| crystal | symmetry | system | theory | remark | result |
|---|---|---|---|---|---|
| NbWFe4 | P6_3mc | (21-30)-oriented surface | DFT (PBEsol) | - | surface energy γ 3.40 J m-2 |
| Ca4SnO5 | P2_1/m | - | r2SCAN meta-GGA | - | magnetic moment 0.00 μB per atom |
| BaSn2 | P-3m1 | - | r2SCAN meta-GGA | - | crystallographic density Dx 5.77 g/cc; energy above the convex hull of competing phases -51 meV atom⁻¹; cohesive energy Ec 3.55 eV per atom; electronic DOS g(EF) 0.04 per eV per atom |
| Ti2VSiP5 | Pmmn | - | r2SCAN+rVV10 | - | formation energy -0.77 eV per atom |
| Li8LuScTi4Te13 | P3m1 | - | DFT (PBEsol) | the magnetic order is undecided | magnetic moment 0.07 μB per atom |
| TiGeSi | Cmcm | - | r2SCAN meta-GGA | - | formation energy -0.47 eV per atom |
| V2MoSe6 | P6_3/mmc | - | r2SCAN+rVV10 | the magnetic order is undecided | maximum local magnetic moment 1.20 μ_B; saturation magnetic polarisation Js 0.13 T; absolute spin polarisation at the Fermi level 82 %; min(E_non-FM) − EFM 0.0 meV per magnetic atom |
| SrNiHf2O6 | Pmn21 | - | r2SCAN+U | - | formation energy -3.19 eV per atom |
| WReSi | Pnma | - | r2SCAN meta-GGA | - | formation energy -0.02 eV per atom |
| ThMn4Al8 | I4/mmm | - | r2SCAN with spin-orbit coupling in second variation | - | orbital contribution μL to the moment of the most magnetic atom in r²SCAN 0.008 μ_B |
| MgB2O4 | C2/c | - | r2SCAN meta-GGA | - | compression modulus 166 GPa |
| Ba2As | I-42d | - | r2SCAN meta-GGA | - | magnetic moment 0.00 μB per atom |
| AuGaZrO4 | P-1 | - | r2SCAN meta-GGA | - | calculated energy gap 2.42 eV |
| Cu5ScO4 | Pmma | - | r2SCAN meta-GGA | - | magnetic moment 0.00 μB per atom |
| LaYGa2O6 | Pmn21 | - | r2SCAN meta-GGA | - | formation energy -2.97 eV per atom |
| Rb2PdSe2 | Immm | - | HSE06 hybrid DFT | - | calculated lowest direct bandgap 2.48 eV |